AgCoCu2 [P-6m2] | vdW-DF-C09 | net magnetic moment 0.41 μB/atom
Cr2MgSe4 [Fd-3m] | PBEsol+U | net magnetic moment 0.86 μB/atom
MoPtS3Se [Pm], 2D sheet, N = 3 layers | LDA | net magnetic moment 0.00 μB/atom
RhCoAl2 [P4/mmm], (110) surface, 4.2 Å film | GGA-PBEsol | net magnetic moment 0.19 μB/atom
CrCS [Pmn21], (100) surface, 5.8 Å film | HSEsol (remark: doubtful: the cells may differ in a second way, such as a distortion that only some of them made, so their differences needn't come from the stated change) | net magnetic moment 0.33 μB/atom
ClINi [R3m], 2D sheet, 1 layer thick | MS2 | net magnetic moment 0.67 μB/atom
MnOsTi2 [Fm-3m] | LDA | net magnetic moment 0.10 μB/atom
Co2Fe2Mn (001) [Immm], 12.3 Å thick layer | r²SCAN+rVV10 | net magnetic moment 2.42 μB/atom
Ge4MnTa [C2/m] | LDA | net magnetic moment 0.14 μB/atom
CuNi2 [P-3m1] | LDA | net magnetic moment 0.29 μB/atom
BCoFe (010) [Ima2], 7.5 Å thick layer | GGA-PBE | net magnetic moment 1.08 μB/atom
BFeNi (010) [Ima2], 10.0 Å thick layer | GGA-PBEsol | net magnetic moment 0.80 μB/atom
β-iron monoboride (001), 6.0 Å thick layer | GGA-PBE | net magnetic moment 0.91 μB/atom
rutile vanadium(IV) oxide (001) [P42/mnm], 5.7 Å thick layer | vdW-DF2 | net magnetic moment 0.33 μB/atom
FeNi (100) [C2/m], 8.3 Å thick layer | GGA-PBE | net magnetic moment 1.69 μB/atom
BCoNi [Ima2] | GGA-PBE | net magnetic moment 0.19 μB/atom
AlCoCu (11-20) [P3m1], 6.7 Å thick layer | GGA-PBE | net magnetic moment 0.49 μB/atom
Br2CrGaS2 [Pmm2], 2D sheet, 1 layer thick | rev-vdW-DF2 | net magnetic moment 0.50 μB/atom
NbO4V (100) [Imm2], 8.0 Å thick layer | optB88-vdW | net magnetic moment 0.33 μB/atom
CaMn2Pb2 (100) [I4/mmm], 6.8 Å thick layer | GGA-PBE (remark: not the ground state) | net magnetic moment 1.28 μB/atom
Co3Re [Imm2] | GGA-PBE | net magnetic moment 0.66 μB/atom
CoFe2 (001) [Fmmm], 12.1 Å thick layer | PW91 | net magnetic moment 2.34 μB/atom
Co3Fe [Pm-3m] | r²SCAN | net magnetic moment 2.03 μB/atom
bcc elemental iron (111), 5.6 Å thick layer | optB88-vdW | net magnetic moment 2.36 μB/atom
Cu2SeSO8 [Amm2] | GGA-PBE | net magnetic moment 0.17 μB/atom
BiInMnTe4 [R3m] | LDA | net magnetic moment 0.66 μB/atom
Ag2PrSi2 [I4/mmm] | GGA-PBEsol | net magnetic moment 0.43 μB/atom
La6O12TiV [P-62m] | r²SCAN | net magnetic moment 0.12 μB/atom
Fe6IrNi3Ru2 [Cmmm] | GGA-PBEsol | net magnetic moment 1.33 μB/atom
IrRu2, (0001)-oriented slab, roughly 13 Å in thickness, a {111} face of the cubic parent, outermost ruthenium substituted with cobalt | GGA-PBEsol | net magnetic moment 0.60 μB/atom
S4SnV [C2/m], 2D sheet, 1 layer thick | r²SCAN+rVV10 | net magnetic moment 0.17 μB/atom
CoFe [R-3m] | GGA-PBE | net magnetic moment 2.26 μB/atom; vs expt.: CoFe (CuZn type, Pm-3m): saturation moment per atom = 2.35 μB (0 K, ordered state)